| Compound | Symmetry | Theory | Shear modulus (VRH average) [GPa] | Isotropic Young's modulus in the Voigt–Reuss–Hill (VRH) scheme [GPa] | Elastic modulus C11 [GPa] | Elastic modulus C12 [GPa] | Elastic modulus C13 [GPa] | Elastic modulus C33 [GPa] |
|---|---|---|---|---|---|---|---|---|
| TiSi2C3 | P3m1 | PET-MAD-S 1.6+D3(BJ) (machine-learned potential) | 120.7 | 300.9 | 420.7 | 102.0 | 74.73 | 435.2 |